Calculated properties

We ran HSE06 ΔSCF on r2SCAN+rVV10 geometries on a B atom (bonded to 3 H, and to O of the surface) of intact adsorbed BH3 on α-quartz SiO2(0001) with 9.7 geminal silanols per nm² (coverage 0.70 per nm²) (remark: its lab check passed, but had no case like this) and found that its B 1s BE (vs. E_vac of the adsorbate-free surface, one-point calibration to experiment) is 194.52 eV.
When a B atom (in B2H3; bonded to 2 H and B, and to 2 Pt of the surface; one of 2 alike) of reacted B2H6 (split into B2H3 (on Pt) and 3 × H (on Pt)) on pristine Pt(111) (coverage = 0.94/nm2) is calculated with RPBE ΔSCF on r2SCAN+rVV10 geometries (remark: its lab check passed, but had no case like this; other products may be lower), the B 1s core-level binding energy relative to EF (calibrated against one experimental peak) is 189.17 eV.
We ran HSE06 ΔSCF on r2SCAN+rVV10 geometries on a B atom (in BF2; bonded to 2 F, and to N of the surface) of reacted BF3 (split into BF2 (on Al and N) and F (on Al)) on clean (10-10) surface of AlN (coverage = 1.08/nm2) (remark: its lab check passed, but had no case like this; other products may be lower; less sure, as electrons probably drifted into a level that the hole pulls down) and found that its B 1s BE (vs. E_vac of the adsorbate-free surface, one-point calibration to experiment) is 199.13 eV.
We ran PBEsol ΔSCF on r2SCAN+rVV10 geometries on a B atom (bonded to 3 Cl, and to O of the surface) of intact adsorbed BCl3 on hydroxylated monoclinic ZrO2(-111) surface (4.5 bridging OH/nm²) (coverage = 0.75/nm2) (remark: its lab check passed, but had no case like this; a bond of the surface opens) and found that its B 1s BE (vs. E_vac of the adsorbate-free surface, one-point calibration to experiment) is 197.98 eV.
We ran HSE06 ΔSCF on r2SCAN+rVV10 geometries on a B atom (bonded to 3 F, and to O of the surface) of intact adsorbed BF3 on hydroxylated anatase TiO2(001), with 4.7 terminal OH per nm² (coverage 0.78 per nm²) (remark: its lab check passed, but had no case like this; the real surface's full reconstruction is left out) and found that its B 1s BE (vs. E_vac of the adsorbate-free surface, one-point calibration to experiment) is 199.17 eV.
When a B atom (in BF2; bonded to 2 F, and to Ge of the surface) of reacted BF3 (split into BF2 (on Ge) and F (on Si)) on adsorbate-free (100) surface of Si0.5Ge0.5 with p(2×2)-ordered tilted dimers (coverage = 0.82/nm2) is calculated with HSE06 ΔSCF on r2SCAN+rVV10 geometries (remark: its lab check passed, but had no case like this; one random arrangement of the alloy; other products may be lower; less sure, as electrons probably drifted into a level that the hole pulls down), the B 1s BE (vs. E_vac of the adsorbate-free surface, one-point calibration to experiment) is 197.55 eV.